Calculated properties

Within r2SCAN, nitrogen in an interstitial position (N_i) in Mg2ZrCu in P4/mmm is found to have a binding energy for single-N insertion of 3.20 eV, an effective volume of one added nitrogen atom of 2.1 Å³ and a change in total cell magnetisation on addition of one nitrogen atom of 2.02 μ_B.
Nitrogen in an interstitial position (N_i) in Sr2CuAl7 in P-4m2 was studied in r2SCAN, where its binding energy for single-N insertion equals 1.25 eV, its effective volume of one added nitrogen atom equals 9.0 Å³ and its change in total cell magnetisation on addition of one nitrogen atom equals 0.00 μ_B.
Within PBEsol, interstitial N in Ti4Ge3Si in P21/m is found to have a binding energy for single-N insertion of -0.04 eV, an effective volume of one added nitrogen atom of 6.6 Å³ and a change in total cell magnetisation on addition of one nitrogen atom of 0.00 μ_B.
Within r²SCAN+rVV10, nitrogen in an interstitial position (N_i) in BiIn2Te3 in Immm is found to have a binding energy for single-N insertion of -1.83 eV, an effective volume of one added nitrogen atom of 10.6 Å³ and a change in total cell magnetisation on addition of one nitrogen atom of 0.00 μ_B.
Within r2SCAN, nitrogen in an interstitial position (N_i) in Cd5ZnO6 in C2/m (remark: may include the filling of a band) is found to have a binding energy for single-N insertion of -3.87 eV.
Within r2SCAN, nitrogen in an interstitial position (N_i) in EuNiIn5 in P4/mmm is found to have a binding energy for single-N insertion of -0.75 eV, an effective volume of one added nitrogen atom of 8.5 Å³ and a change in total cell magnetisation on addition of one nitrogen atom of 0.00 μ_B.
Within r²SCAN+rVV10, nitrogen in an interstitial position (N_i) in MgHg2Se3 in Imm2 is found to have a binding energy for single-N insertion of -2.88 eV, an effective volume of one added nitrogen atom of 8.3 Å³ and a change in total cell magnetisation on addition of one nitrogen atom of 1 μ_B.
Within r2SCAN, nitrogen in an interstitial position (N_i) in hafnium diarsenide (HfAs2) in Pnma is found to have a binding energy for single-N insertion of -1.50 eV, an effective volume of one added nitrogen atom of 14.2 Å³ and a change in total cell magnetisation on addition of one nitrogen atom of 0.00 μ_B.
Interstitial N in Mg2Pt6B in P4/mmm was studied in r2SCAN, where its binding energy for single-N insertion equals -1.68 eV, its effective volume of one added nitrogen atom equals 14.4 Å³ and its change in total cell magnetisation on addition of one nitrogen atom equals 0.00 μ_B.
Interstitial N in TiNb3Sn2C2 in P3m1 was studied in r2SCAN, where its binding energy for single-N insertion equals -0.33 eV, its effective volume of one added nitrogen atom equals 12.1 Å³ and its change in total cell magnetisation on addition of one nitrogen atom equals 0.00 μ_B.
Nitrogen in an interstitial position (N_i) in SrNb8O14 in Pbam was studied in r2SCAN (remark: may include the filling of a band), where its binding energy for single-N insertion equals -0.43 eV.
Nitrogen in an interstitial position (N_i) in Fe8Pt in I4/mmm was studied in r2SCAN, where its binding energy for single-N insertion equals -0.02 eV, its effective volume of one added nitrogen atom equals 6.6 Å³ and its change in total cell magnetisation on addition of one nitrogen atom equals -0.03 μ_B.
Within BEEF-vdW, nitrogen in an interstitial position (N_i) in NiIr2 in Immm is found to have a binding energy for single-N insertion of -2.43 eV, an effective volume of one added nitrogen atom of 8.1 Å³ and a change in total cell magnetisation on addition of one nitrogen atom of 0.00 μ_B.
A nitrogen self-interstitial (N_i) in ScHf6N8 in Fm-3m was studied in r2SCAN, where its binding energy for single-N insertion equals -2.98 eV, its effective volume of one added nitrogen atom equals 10.8 Å³ and its change in total cell magnetisation on addition of one nitrogen atom equals 0.00 μ_B.
Within revTPSS, interstitial N in Ta3AlC in Cmcm is found to have a binding energy for single-N insertion of 1.10 eV, an effective volume of one added nitrogen atom of 5.9 Å³ and a change in total cell magnetisation on addition of one nitrogen atom of 0.00 μ_B.
Within r2SCAN, a nitrogen self-interstitial (N_i) in Y2HfN3 in Immm is found to have a binding energy for single-N insertion of -1.36 eV, an effective volume of one added nitrogen atom of 10.4 Å³ and a change in total cell magnetisation on addition of one nitrogen atom of 0.00 μ_B.
Within r²SCAN+U, interstitial N in CaFeO2 in P-421m is found to have a binding energy for single-N insertion of -2.68 eV, an effective volume of one added nitrogen atom of 7.4 Å³ and a change in total cell magnetisation on addition of one nitrogen atom of 1 μ_B.
Within r2SCAN, a nitrogen self-interstitial (N_i) in ZrTiN in Pmmn is found to have a binding energy for single-N insertion of 3.72 eV, an effective volume of one added nitrogen atom of -1.6 Å³ and a change in total cell magnetisation on addition of one nitrogen atom of 0.00 μ_B.
Interstitial N in Pd7In in I4/mmm was studied in r2SCAN, where its binding energy for single-N insertion equals -1.28 eV, its effective volume of one added nitrogen atom equals 9.7 Å³ and its change in total cell magnetisation on addition of one nitrogen atom equals 0.00 μ_B.
Within r²SCAN+rVV10, nitrogen in an interstitial position (N_i) in In8As7P in F-43m is found to have a binding energy for single-N insertion of -2.12 eV, an effective volume of one added nitrogen atom of 13.6 Å³ and a change in total cell magnetisation on addition of one nitrogen atom of 1 μ_B.
Within r²SCAN+rVV10, nitrogen in an interstitial position (N_i) in Cd4SeS3 in Pmn2_1 is found to have a binding energy for single-N insertion of -3.32 eV, an effective volume of one added nitrogen atom of 11.8 Å³ and a change in total cell magnetisation on addition of one nitrogen atom of 1 μ_B.
Within r2SCAN, nitrogen in an interstitial position (N_i) in Ca5Al9 in R-3m is found to have a binding energy for single-N insertion of 1.67 eV, an effective volume of one added nitrogen atom of -2.8 Å³ and a change in total cell magnetisation on addition of one nitrogen atom of 0.00 μ_B.
Within r2SCAN, nitrogen in an interstitial position (N_i) in NbPd4Pt4 in I4/mmm is found to have a binding energy for single-N insertion of -1.95 eV, an effective volume of one added nitrogen atom of 11.8 Å³ and a change in total cell magnetisation on addition of one nitrogen atom of 0.00 μ_B.
Within r2SCAN, interstitial N in Zr5Ga2C3 in R-3m is found to have a binding energy for single-N insertion of 0.97 eV, an effective volume of one added nitrogen atom of 8.0 Å³ and a change in total cell magnetisation on addition of one nitrogen atom of 0.00 μ_B.
A nitrogen self-interstitial (N_i) in Sc5Zr3N8 in R-3m was studied in r2SCAN, where its binding energy for single-N insertion equals -3.16 eV, its effective volume of one added nitrogen atom equals 10.5 Å³ and its change in total cell magnetisation on addition of one nitrogen atom equals 0.00 μ_B.
Within r2SCAN, interstitial N in Ti3Ga2N in P4132 is found to have a binding energy for single-N insertion of -0.31 eV, an effective volume of one added nitrogen atom of 10.2 Å³ and a change in total cell magnetisation on addition of one nitrogen atom of 0.00 μ_B.
Interstitial N in BiIn3Te2 in I4/mmm was studied in r²SCAN+rVV10, where its binding energy for single-N insertion equals -1.44 eV, its effective volume of one added nitrogen atom equals 12.7 Å³ and its change in total cell magnetisation on addition of one nitrogen atom equals 0.00 μ_B.